Compound  Space group  Case  Functional  Result  experiment
Na4MgSi2Se6  C2  -3% uniaxial strain along [100]  HSE06  calculated E_gap 3.69 eV  unstrained Na4MgSi2Se6 (monoclinic, C2): band gap 2.85 eV
Cd6HgS3Te4  R3m  -  Stillinger-Weber (force field)  K_0 48 GPa  -